Calculated properties

We ran r2SCAN+rVV10 on the (010) surface of Sn(OH)N (Cmc21) and found that its surface energy per unit area is 0.5 J/m².
When BeSiN$_2$ (Pmc2$_1$) is calculated with r2SCAN+rVV10, the bulk modulus K is 244 GPa.
When Al$_3$ZnLa (I4mm) (spin-orbit: if heavy) is calculated with DFT (r2SCAN), the 300 K resistivity of 8-nm-wide square nanowires from r2SCAN, corrected for spin-orbit interaction where applicable is 53.2 μΩ cm.
We ran rev-vdW-DF2 on Ag$_2$PdLi$_2$ (I4/mmm) and found that its formation energy per atom is -0.3 eV per atom.
We ran DFT (r2SCAN) on Ta$_5$Ti$_3$Ca$_6$N$_{14}$ (R$\bar{3}$m) and found that its volume is 12 Å³ per atom.
When AlTc$_2$Ti (Fm$\bar{3}$m) is calculated with DFT (r2SCAN), the bulk modulus K is 209 GPa.
When Y$_5$LaCa$_2$Te$_8$ (R$\bar{3}$m) is calculated with r2SCAN+rVV10, the magnetic moment is 0.0 μ_B/atom.
We ran DFT (r2SCAN) on Mo$_2$Li$_3$N$_4$ (R$\bar{3}$m) and found that its G is 105 GPa and its elastic modulus (E) is 255 GPa.
We ran HSE06 with spin-orbit coupling where it matters, over all directions on BaSe$_2$ (P6$_3$/mmc) and found that its electron band mass is 1.17 m_e.
When BiMg2Sc3S8 (R-3m) is calculated with DFT (r2SCAN), the bulk modulus K is 71 GPa.
We ran DFT (r2SCAN) on HfSc$_2$Li$_2$C$_2$O$_2$ (R$\bar{3}$m) and found that its ρ is 5.77 g/cm³, its formation energy ΔE$_{cp}$ relative to the most competing phases is 21 meV atom⁻¹, its cohesive energy is 6.11 eV per atom and its density of states at the Fermi level is 0.09 per eV per atom.
When GdScWO6 (Pna21) is calculated with Meep, on r2SCAN with the gap of HSE06, the extinction ratio of the wire grid at 193 nm is 42.3 dB and the WGP transmission T (λ = 193 nm) is 27 %.
We ran r2SCAN+U on Fe$_2$F$_7$ (Imma) and found that its G is 21 GPa and its elastic modulus (E) is 52 GPa.
We ran DFT (r2SCAN) on Sn$_2$Ge$_3$SiO$_{12}$ (Cmm2) and found that its G is 133 GPa and its elastic modulus (E) is 338 GPa.
We ran Meep, on r2SCAN+rVV10 on AlGa$_2$Ir$_2$Ru$_2$Hf (R3m) and found that its image contrast of the mask's dense lines is 95.9 % and its best focus (BF) difference between two pitches on the photomask is 5.4 nm.
We ran linear response in PBEsol on Li3BO (R-3m) and found that its electron-phonon coupling constant λ is 0.47.
We ran r2SCAN+rVV10 on NaSb5Te8 (P2/m) and found that its ρ is 6.06 g/cm³, its formation energy ΔE$_{cp}$ relative to the most competing phases is 4 meV atom⁻¹ and its cohesive energy is 2.73 eV per atom.
When SrRbCs$_2$SiS$_4$I (P2$_1$/c) is calculated with DFT (r2SCAN), the ρ is 3.49 g/cm³, the formation energy ΔE$_{cp}$ relative to the most competing phases is 16 meV atom⁻¹ and the cohesive energy is 3.79 eV per atom.
We ran DFT (r2SCAN) on Ta$_4$Sr$_3$KO$_{12}$ (Im$\bar{3}$) and found that its bulk modulus K is 190 GPa.
When TaSr$_4$O$_6$ (P4/mmm) is calculated with DFT (r2SCAN), the ρ is 5.91 g/cm³, the cohesive energy is 5.91 eV per atom and the density of states at the Fermi level is 0.121 per eV per atom.
When MgW6O12 (R-3) (temperature: 300) is calculated with DFT (r2SCAN), the c-axis lattice thermal conductivity at 300 K from the Boltzmann transport equation with r2SCAN is 12.92 W/m-K.
When Ru$_4$Zr$_3$Sc (R$\bar{3}$m) is calculated with DFT (r2SCAN), the volume is 17 Å³ per atom.
When Hf5Tc3O (P4/mmm) is calculated with DFT-PBEsol, the formation energy per atom is -0.9 eV per atom.
When Ag2SiTe3 (Cmc21) is calculated with r2SCAN+rVV10, the ρ is 5.80 g/cm³, the formation energy ΔE$_{cp}$ relative to the most competing phases is 22 meV atom⁻¹ and the cohesive energy is 3.17 eV per atom.
We ran DFT (r2SCAN) on SnMg$_3$Li$_2$S$_6$ (C2/m) and found that its ρ is 3.08 g/cm³, its formation energy ΔE$_{cp}$ relative to the most competing phases is 39 meV atom⁻¹ and its cohesive energy is 3.76 eV per atom.
When Mg3BN (P-3m1) is calculated with DFT-PBEsol, the G is 53 GPa and the elastic modulus (E) is 126 GPa.
We ran DFT (r2SCAN) on TaNbMoSi6 (C222) and found that its magnetic moment is 0.0 μ_B/atom.
When Ni$_2$Lu$_2$O$_7$ (Fd$\bar{3}$m) is calculated with r2SCAN+U, the bulk modulus K is 219 GPa.
When the (001) surface of YSiF (P4/nmm) is calculated with DFT (r2SCAN), the surface energy per unit area is 0.7 J/m².
When PtMnCdCuO$_6$ (Pmma) is calculated with Slack's formula on r2SCAN+rVV10's elastic constants, the lattice thermal conductivity at 300 K from the Slack model is 2.9 W/m-K.
We ran strained cells' levels (r2SCAN, without spin-orbit coupling) on Ag2ZnSiTe4 (I-42m) (temperature: 600, bands: hse06, carriers: electrons, doping: 19) and found that its conduction-band deformation potential is 5.0 eV.
We ran r2SCAN+rVV10 on Ga$_2$CuTi$_{10}$Sb$_5$ (Cm) (element: Sb) and found that its principal component of the electric field gradient at the antimony nucleus is 7.59 10²¹ V/m², its Sb quadrupolar asymmetry parameter η$_Q$ is 0.86, its ¹²¹Sb QCC is 99.6 MHz and its highest nuclear quadrupole resonance frequency of ¹²¹Sb is 27.5 MHz.